Formula	System	Theory	Magnetic moment summed over the atomic spheres of the SiF at 8.8 fs [μB]	Magnetic moment summed over the atomic spheres of the SiF at 19.3 fs [μB]	Magnetic moment summed over the atomic spheres of the SiF at 29.8 fs [μB]	Magnetic moment summed over the atomic spheres of the SiF at 44.8 fs [μB]	Magnetic moment summed over the atomic spheres of the SiF at 61.3 fs [μB]	Magnetic moment summed over the atomic spheres of the SiF at 79.3 fs [μB]
Si(100)-(2×1), with one H on each dimer atom, then modified (H replaced by F: 5.1 per nm²)	recoil ejection of SiF from the surface, kick along the outward normal to the group SiF as a whole, which has 3 Si-Si bonds to the surface and whose Si lies 1.52 Å below the highest atom, 1.18 nm² cell at 0 K, one trajectory after a recoil of 8.61 eV	r2SCAN molecular dynamics	0.00	0.00	0.17	0.00	0.00	0.00